Computed values

At the DFT (r2SCAN) level, an In atom (bonded to 5 O; 3.76 Å from the defect) at an O vacancy holding one H (charge -1; as H on metal; the missing O was bonded to 2 In and 1 Ga; nearest metals In at 1.4 Å, In at 2.1 Å, Ga at 2.7 Å, Ga at 3.2 Å and Zn at 3.2 Å) in amorphous InGaZnO4 of low density (5.53 g/cm³) (remark: not checked against measurements; a learned potential made the glass; it may ionize in a larger cell; metals trap two of the electrons, and in HSE06 such forms are almost never as stable as charge +1; without the cell's charged background, about 0.2 eV higher per unit of positive charge; with the core hole its sign may differ) shows an initial-state In 1s binding-energy shift (relative to its element's mean in the defect-free film) of -0.04 eV and an initial-state In 1s binding-energy shift (relative to the same atom without the defect) of -0.02 eV.